Calculated properties

## Cd3S2Se (space group P-3m1), (10-10) biaxial strain, ε = +1.5%
PBEsol+SOC results
electronic density of states at the Fermi level N(E_F): 0.099 states/eV per atom

## NbMoSe3S (space group P3m1), (0001) biaxial strain, ε_∥ = +3%, ε_⊥ = 0
rev-vdW-DF2 results
electronic density of states at the Fermi level N(E_F): 0.568 states/eV per atom
total energy per atom referenced to zero strain: 23.91 meV/atom
⟨σ_∥⟩ (tension positive): 5.700 GPa

## Ni2Ag3Cu2Ga (space group Pmmm), (001) biaxial strain, ε = -2%
PBE results
electronic density of states at the Fermi level N(E_F): 0.302 states/eV per atom
total energy per atom referenced to zero strain: 3.851 meV/atom

## titanium(III) nitride, -1% uniaxial strain parallel to [001]
PBE results
electronic density of states at the Fermi level N(E_F): 0.405 states/eV per atom
Fermi-surface average of v_F: 7.340 10⁵ m/s

## Mn4Sb3As (space group P-6m2)
vdW-DF-cx results
electronic density of states at the Fermi level N(E_F): 0.657 states/eV per atom
spin polarisation in the vicinity of the Fermi level: -8.47 %
max. atomic spin moment m_s: 3.174 μB

## TlAlNP (space group R3m), at 3 GPa
PBEsol results
electronic density of states at the Fermi level N(E_F): 0.374 states/eV per atom

## Tl2TaNbS5O (space group Pmmm), at a pressure of 1 GPa
PBEsol results
remark: doubtful
electronic density of states at the Fermi level N(E_F): 0.218 states/eV per atom

## RhSn (space group P63/mmc), constrained to the PtSn lattice
WC results
electronic density of states at the Fermi level N(E_F): 0.497 states/eV per atom
Fermi-surface average of v_F: 6.234 10⁵ m/s

## Pb2CGe (space group R3m)
SCAN results
electronic density of states at the Fermi level N(E_F): 0.231 states/eV per atom

## Mg7La (space group P4/mmm), (001) biaxial strain, ε = -2%
PBE+D4 results
remark: doubtful
electronic density of states at the Fermi level N(E_F): 0.481 states/eV per atom

## BaGa2 (space group P6/mmm), on the lattice of CaGa2
PBE results
electronic density of states at the Fermi level N(E_F): 1.344 states/eV per atom
Fermi-surface average of v_F: 2.694 10⁵ m/s

## Ga2NP (space group P3m1), (0001) biaxial strain, ε = +1.5%
revPBE results
electronic density of states at the Fermi level N(E_F): 0.087 states/eV per atom

## ordered Mg0.75Hg0.25 (space group P63/mmc)
revPBE results
remark: doubtful: the k-mesh, or the interpolation on it, may be too coarse
electronic density of states at the Fermi level N(E_F): 0.335 states/eV per atom

## CuMn7C2 (space group P4/mmm)
PBE results
remark: doubtful
electronic density of states at the Fermi level N(E_F): 0.672 states/eV per atom
spin polarisation in the vicinity of the Fermi level: 55.26 %
max. atomic spin moment m_s: 3.072 μB

## CuNdO2 (space group I41/amd)
PBE+D3(BJ)+U results
electronic density of states at the Fermi level N(E_F): 2.637 states/eV per atom
spin polarisation in the vicinity of the Fermi level: 98.87 %
max. atomic spin moment m_s: 2.945 μB

## hexagonal argentous oxide (space group P-3m1), +1% uniaxial strain parallel to [11-20]
r2SCAN results
electronic density of states at the Fermi level N(E_F): 0.617 states/eV per atom
Fermi-surface average of v_F: 3.755 10⁵ m/s
total energy per atom referenced to zero strain: 0.199 meV/atom
uniaxial stress (+ tensile, − compressive): 0.434 GPa

## Ta3NbC4 (space group Pm-3m), +2.4% biaxial strain in the (001) plane, other dimensions held
PBE+SOC results
electronic density of states at the Fermi level N(E_F): 0.366 states/eV per atom

## Ti4GaAl3 (space group Pmmm), +0.5% biaxial strain in the (010) plane
PBE results
electronic density of states at the Fermi level N(E_F): 0.866 states/eV per atom
⟨σ_∥⟩ (tension positive): 1.114 GPa

## Ti2AgCu (space group P4mm), (001) biaxial strain, ε = -0.75%
PBEsol results
electronic density of states at the Fermi level N(E_F): 0.605 states/eV per atom
Fermi-surface average of v_F: 3.893 10⁵ m/s

## L12 Pt3In
revPBE results
electronic density of states at the Fermi level N(E_F): 0.800 states/eV per atom
Fermi-surface average of v_F: 3.906 10⁵ m/s

## tungsten(VI) sulfide (space group Pm-3m)
revPBE results
electronic density of states at the Fermi level N(E_F): 0.630 states/eV per atom

## TlBPAs (space group R3m)
r2SCAN results
electronic density of states at the Fermi level N(E_F): 0.112 states/eV per atom

## ordered CuSn0.5Ge0.5O3 (space group R3), at a pressure of 4 GPa
PBE+D3(BJ) results
electronic density of states at the Fermi level N(E_F): 0.549 states/eV per atom
spin polarisation in the vicinity of the Fermi level: -100 %
max. atomic spin moment m_s: 0.649 μB

## zinc germanium dinitride (space group P-6m2)
LDA results
remark: doubtful
electronic density of states at the Fermi level N(E_F): 0.357 states/eV per atom

## RuSi2 (space group Fm-3m)
PBEsol results
electronic density of states at the Fermi level N(E_F): 0.853 states/eV per atom
Fermi-surface average of v_F: 5.142 10⁵ m/s

## ordered AuBr0.5I0.5 (space group Amm2), constrained to the Au2ClI lattice
r2SCAN+rVV10 results
electronic density of states at the Fermi level N(E_F): 0.049 states/eV per atom

## CaF2-type nickel disilicide
PBEsol results
electronic density of states at the Fermi level N(E_F): 0.294 states/eV per atom
Fermi-surface average of v_F: 6.642 10⁵ m/s
G_VRH: 52.79 GPa
Hill-averaged Young's modulus: 142.7 GPa
second-order elastic constant C11: 200.5 GPa
second-order elastic constant C12: 139.7 GPa

## TaGeSi (space group I4mm), on the lattice of WGeSi
r2SCAN results
electronic density of states at the Fermi level N(E_F): 0.243 states/eV per atom
Fermi-surface average of v_F: 8.865 10⁵ m/s

## SnPb3 (space group P3m1)
LDA results
remark: doubtful
electronic density of states at the Fermi level N(E_F): 0.229 states/eV per atom

## ReSSe, free-standing 2D crystal
rSCAN results
electronic density of states at the Fermi level N(E_F): 0.534 states/eV per atom

## Pb2Ga2Te5 (space group P-3m1)
r2SCAN+SOC results
remark: doubtful
electronic density of states at the Fermi level N(E_F): 0.363 states/eV per atom

## AuAg2In (space group P3m1), +2.4% biaxial strain in the (11-20) plane
r2SCAN+D3(BJ) results
electronic density of states at the Fermi level N(E_F): 0.266 states/eV per atom